{"compound": "As1 Co1 Zr2", "space_group": "P2₁/m, No. 11", "system": "(10-1)-oriented surface", "method": "r2SCAN", "remark": "on (10−1), nearest to Co and Zr", "E_ads(dissociated H₂, adjacent fragments, r2SCAN) [eV]": -1.03}
{"compound": "As3 In5 Se3", "space_group": "Pmm2, No. 25", "system": "(110)-oriented surface", "method": "r2SCAN", "remark": "on (110), next to In and Se", "E_ads(dissociated H₂, adjacent fragments, r2SCAN) [eV]": 0.12}
{"compound": "CuGeAsS", "space_group": "Pmn21", "system": "(100) surface", "method": "r2SCAN", "remark": "on (100), next to As and Ge", "E_ads(dissociated H₂, adjacent fragments, r2SCAN) [eV]": -0.66}
{"compound": "Ag1 Ge1 Na1", "space_group": "Imm2, No. 44", "system": "(011)-oriented surface", "method": "r2SCAN", "remark": "on the NaGe side of (011), next to Ge", "E_ads(dissociated H₂, adjacent fragments, r2SCAN) [eV]": -0.35}
{"compound": "BaPb3O4", "space_group": "P-3m1", "system": "(0001) surface", "method": "r2SCAN", "remark": "on (0001), next to Ba, O and Pb", "E_ads(dissociated H₂, adjacent fragments, r2SCAN) [eV]": 0.25}
{"compound": "MoMn2B4", "space_group": "Immm", "system": "(112) surface", "method": "r2SCAN", "remark": "on (112), next to B, Mn and Mo", "E_ads(dissociated H₂, adjacent fragments, r2SCAN) [eV]": -0.62}
{"compound": "Ni4 Pd1 Pt3", "space_group": "P4/mmm, No. 123", "system": "(112)-oriented surface", "method": "r2SCAN", "remark": "on (112), next to Ni, Pd and Pt", "E_ads(dissociated H₂, adjacent fragments, r2SCAN) [eV]": -1.00}
{"compound": "La2 Sn1 Te1", "space_group": "C2/c, No. 15", "system": "(001)-oriented surface", "method": "r2SCAN", "remark": "on (001), next to La and Sn", "E_ads(dissociated H₂, adjacent fragments, r2SCAN) [eV]": 0.17}
{"compound": "Hg5 Lu3 Tl1", "space_group": "P6₃/mcm, No. 193", "system": "(10-10)-oriented surface", "method": "r2SCAN", "remark": "on the LuHg2 side of (10−10), next to Hg and Lu", "E_ads(dissociated H₂, adjacent fragments, r2SCAN) [eV]": -0.54}
{"compound": "Fe1 Ni8", "space_group": "I4/mmm, No. 139", "system": "(301)-oriented surface", "method": "r2SCAN", "remark": "on (301), next to Fe and Ni", "E_ads(dissociated H₂, adjacent fragments, r2SCAN) [eV]": -1.12}
{"compound": "In3 K1 Pt1", "space_group": "Pnma, No. 62", "system": "(101)-oriented surface", "method": "r2SCAN", "remark": "on (101), next to K and Pt", "E_ads(dissociated H₂, adjacent fragments, r2SCAN) [eV]": -0.04}
{"compound": "La1 O1 Sn1", "space_group": "P4/nmm, No. 129", "system": "(102)-oriented surface", "method": "r2SCAN", "remark": "on the O side of (102), next to La and Sn", "E_ads(dissociated H₂, adjacent fragments, r2SCAN) [eV]": -0.82}
{"compound": "K2PbTe2", "space_group": "P21/c", "system": "(10-1) surface", "method": "r2SCAN", "remark": "on (10−1), next to Pb and Te", "E_ads(dissociated H₂, adjacent fragments, r2SCAN) [eV]": 1.08}
{"compound": "Er4Sb3Se", "space_group": "I4/mmm", "system": "(100) surface", "method": "r2SCAN", "remark": "on (100), next to Er", "E_ads(dissociated H₂, adjacent fragments, r2SCAN) [eV]": 0.86}
{"compound": "Au1 In4 Pt2", "space_group": "R-3m, No. 166", "system": "(10-11)-oriented surface", "method": "r2SCAN", "remark": "on (10−11), next to Au and Pt", "E_ads(dissociated H₂, adjacent fragments, r2SCAN) [eV]": 0.27}
{"compound": "MgGeP2", "space_group": "I-42d", "system": "(102) surface", "method": "r2SCAN", "remark": "on (102), next to Ge and P", "E_ads(dissociated H₂, adjacent fragments, r2SCAN) [eV]": -1.19}